First-principles data

## Ag3 F7 Pb1 in #8
r2SCAN meta-GGA results
CBM effective mass: 0.53 m_e

## Ca1 Cu1 F1 Te1 in #129
r2SCAN meta-GGA results
CBM effective mass: 1.10 m_e

## Na3 Pr2 Se6 Tm1 in #12
r2SCAN+rVV10 results
CBM effective mass: 0.51 m_e

## C32H36Cl2N4O4Ru in P-1
r2SCAN+rVV10 results
CBM effective mass: 6.50 m_e

## Cu1 Na1 Nd2 S4 in #63
r2SCAN meta-GGA results
CBM effective mass: 0.66 m_e

## K3 La1 S6 Sm2 in #12
r2SCAN+rVV10 results
CBM effective mass: 0.60 m_e

## strontium hexafluorozirconate in #225
r2SCAN meta-GGA results
CBM effective mass: 5.20 m_e

## Li7Ni5O12 in C2
r2SCAN+U results
CBM effective mass: 13.00 m_e

## C16H15AgClN3 in #2
r2SCAN+rVV10 results
CBM effective mass: 15.00 m_e

## Rb2SbClF6 in C2/m
r2SCAN meta-GGA results
CBM effective mass: 1.10 m_e

## Bi4 Cu3 Sc3 in #220
r2SCAN meta-GGA results
CBM effective mass: 0.49 m_e

## As1 Ba1 Ca1 Mg1 P1 in #36
r2SCAN+rVV10 results
CBM effective mass: 0.38 m_e

## Am1 O9 Ra3 Sc2 in #164
r2SCAN meta-GGA results
CBM effective mass: 7.40 m_e

## Ag3 Bi2 K1 Rb2 in #166
r2SCAN+rVV10 results
CBM effective mass: 0.30 m_e

## Cr2 K1 Lu1 O8 in #164
r2SCAN meta-GGA results
CBM effective mass: 2.60 m_e

## K3 Np2 O9 Pa1 in #164
r2SCAN meta-GGA results
CBM effective mass: 16.00 m_e